Computed values

As on N's site next to As on N's site in wurtzite GaN in P63mc (charge +1, spin 1/2, about Cs symmetry, nucleus: Ga with 3 N at 1.92 to 1.93 Å and 1 As at 2.29 Å, 2.29 Å from the atom with the most spin, mean of 2 alike) was studied in r2SCAN on HSE06 geometries, where its ⁶⁹Ga nuclear quadrupole coupling eQV_zz/h equals 17.6 MHz and its Voronoi spin population of the atom equals 0.000 electrons.